Crystal  Space group  Method  Formation energy [eV atom⁻¹]
RuAlSi14N32  P1  DFT (r2SCAN)  -0.50
YZnAsO  R-3m  r2SCAN+rVV10  -2.05
ZnN4H8Cl2  C2/m  r2SCAN+rVV10  -0.49
CdZnAsCl  Pna21  DFT (r2SCAN)  -0.61
ScHf3C3  P2/m  r2SCAN+rVV10  -0.92
Ge  Cmcm  r2SCAN+rVV10  0.12
Al8O7Cl8  P-1  r2SCAN+rVV10  -2.50
LaSrSiO3N  Pnma  SCAN  -2.90
intermetallic Cs2Ag  P42/mnm  DFT (r2SCAN)  0.11
V2OF8  P-1  r2SCAN+U+rVV10  -2.74
intermetallic Mg2PtGa  Fm-3m  DFT (r2SCAN)  -0.52
PbZn16Hf15O48  R3  DFT (r2SCAN)  -2.76
cesium scandium telluride (CsScTe2)  P63/mmc  r2SCAN+rVV10  -1.49
LaSbS3  P21/c  r2SCAN+rVV10  -1.39
cobalt aluminum oxide (CoAlO3)  Pna21  DFT (r2SCAN)  -2.23
titanium zinc antimonide (Ti5ZnSb2)  I4/mcm  r2SCAN+rVV10  -0.52